Simulation summary

| Crystal | System | Method | Remark | Result |
|---|---|---|---|---|
| the reaction AlCpCl* → AlCl* + (Cp)* on Al-terminated Ni2Al3(10-11) | - | harmonic transition-state theory on RPBE//rev-vdW-DF2 | the saddle has no imaginary mode on a rigid slab | log10 of the forward rate constant in s⁻¹ (200 °C) 9.5; log10 of the forward rate constant in s⁻¹ (300 °C) 10.3; log10 of the forward rate constant in s⁻¹ (400 °C) 10.9; log10 of the backward rate constant in s⁻¹ (300 °C, per site at unit coverages) 2.2 |
| polar orthorhombic (Pca21) ZrO2 with Mg on 3.12% of the cation sites and Ta on 6.25% of the cation sites | stress-free, one quasi-random Zr29Ta2MgO64 cell, lowest unconstrained path found for polarization reversal in 32 formula units | PBEsol | not checked against measurements | switching barrier 35.4 meV per formula unit |
| amorphous InGaZnO4 of low density (5.24 g/cm³) | O atom (bonded to 2 Ga and 1 Zn; to 1 In, 2 Ga and 1 Zn without the defect; 2.51 Å from the defect) at an O vacancy with one H 2.5 Å away (charge -1; as H on metal; the missing O was bonded to 1 In and 2 Zn; the metals nearest to the vacant site are Zn at 1.2 Å, In at 1.9 Å, Zn at 2.8 Å, Ga at 3.1 Å and Ga at 3.4 Å) | r²SCAN | such values missed their lab check; a learned potential made the glass; metals trap two of the electrons, and in HSE06 such forms are almost never as stable as charge +1 | quadrupole coupling C_Q of ¹⁷O 3.98 MHz; field-gradient asymmetry η 0.69 |
| zinc-blende gallium monoarsenide | Rh_i, M_tot = 1 μ_B at q = 0, M_tot = 0 μ_B at q = -1 | HSE06 | such energies were too low in their lab check | vertical photoionization energy (electron release from charge -1) 0.70 eV; vertical emission energy if radiative (hole capture at charge -1) 0.65 eV |